With PBEsol, we obtain for rhombohedral ordered Ga₁.₅Al₀.₅O₃ in #146 (+1.2% uniaxial deformation along [112̄0]) a lattice constant a of 4.947 Å, a lattice constant c of 13.31 Å, a density of 5.819 g/cm³, a mean distance to the nearest neighbour of 1.908 Å, a shortest distance from O to its first shell of neighbours of 1.880 Å and a longest distance from O to its first shell of neighbours of 2.116 Å.
Calculations on trigonal barium zirconium hafnium oxide (Ba₃ZrHf₂O₉) in #164 with HSE06 yield a calculated smallest direct gap of 5.212 eV.
With PBE+D3(BJ), we obtain for hexagonal ordered W₀.₅Mo₀.₅S₂ in #187 (-2% uniaxial deformation along [112̄0]) a lattice constant a of 3.145 Å, a lattice constant c of 12.13 Å, a density of 6.600 g/cm³, a mean distance to the nearest neighbour of 2.393 Å, a shortest distance from W to its first shell of neighbours of 2.397 Å and a longest distance from W to its first shell of neighbours of 2.412 Å.
Calculations on trigonal ordered Ga₀.₅Al₀.₅As₀.₅Sb₀.₅ in #156 (biaxially strained by -1.6% in the (0001) plane) with PET-OMat-S (machine-learned potential) (remark: without LO-TO splitting) yield a top optical phonon of 327 cm⁻¹.
When C (diamond, Fd-3m) is measured, the Debye temperature is 2240 K. With r2SCAN, we obtain for lonsdaleite (C) in P63/mmc an elastic Debye temperature of 2286 K.
Calculations on orthorhombic CGe₃Pb₂Si₂ in #42 with PBE yield an energy of formation of 0.42 eV per atom.
Calculations on monoclinic Cu₇In₃ intermetallic in #5 (-1% uniaxial deformation along [010]) with PW91 yield a calculated band gap of 0.00 eV.
Calculations on a nanosheet of Sb₂SeTe₂ (+3% equibiaxial in-plane strain) with PBEsol yield an energy relative to the unstrained cell of 12.95 meV/atom and a mean in-plane stress, positive in tension of 2.220 N/m.
With SevenNet-0 (machine-learned potential), we obtain for a nanosheet of germanium monosulfide (GeS) (+1% equibiaxial in-plane strain) (remark: without LO-TO splitting) a top optical phonon of 230 cm⁻¹.
Calculations on trigonal indium gallium aluminum phosphide (InGa₂Al₃P₆) in #157 with MACE-MPA-0 (machine-learned potential) (remark: without LO-TO splitting) yield a top optical phonon of 400 cm⁻¹.
With MS2, we obtain for tetragonal C₈Si₅Zr₃ in #81 (biaxially strained by +0.5% in the (100) plane) a hole mass (harmonic mean over directions) of 0.849 m_e, an energy relative to the unstrained cell of 0.425 meV/atom and a mean in-plane stress, positive in tension of 1.199 GPa.
With PET-OMat-S (machine-learned potential), we obtain for LiZr2S4 in C2/m (remark: without LO-TO splitting) a top optical phonon of 356 cm⁻¹.